{"formula": "Eu2O2Se", "sg": "P-3m1", "xc": "SevenNet-l3i5 (machine-learned potential)", "volume [Å³/atom]": 19.4}
{"formula": "calcium orthostannate", "sg": "Pbam", "xc": "BLYP", "calculated energy band gap [eV]": 2.60, "expt.": "band gap = 5.05 eV"}
{"formula": "GdCuMnGe2", "sg": "I-4m2", "case": "-3.6% (100) biaxial strain", "xc": "PBEsol", "remark": "without LO-TO splitting", "highest-frequency Γ mode without LO–TO splitting [cm⁻¹]": 293}
{"formula": "Cs4H4TeSSe2", "sg": "Cm", "xc": "r2SCAN", "lattice parameter a [Å]": 9.857, "unit-cell parameter b [Å]": 11.59, "unit-cell edge length c [Å]": 8.126, "ρ_calc [g/cm3]": 3.356, "mean nearest-neighbour distance [Å]": 2.113, "angle β between the conventional lattice vectors a and c [degrees]": 114.5}
{"formula": "V7Re", "sg": "I4/mmm", "xc": "HISS", "calculated energy band gap [eV]": 0.00}
{"formula": "Cr2Mn", "sg": "Cmcm", "case": "-1.6% (010) biaxial strain", "xc": "CHGNet 0.3.0 (machine-learned potential)", "strain energy [meV atom⁻¹]": 3.483, "average in-plane stress (σxx + σyy)/2 (tensile > 0) [GPa]": -3.160}
{"formula": "BeCdGeS3O", "sg": "P1", "xc": "HSE06", "remark": "doubtful", "hole eff. mass (directional harmonic avg.) [m₀]": 1.505}
{"formula": "Ru5Pt", "sg": "P-62m", "xc": "PET-MAD-S 1.6 (machine-learned potential)", "lowest zone-center optical phonon frequency (negative if imaginary) [cm⁻¹]": 138.3}